Simulation summary

1. GeB3 (Imma): DFT-r2SCAN energy offset between the first and second valence bands 0.00 eV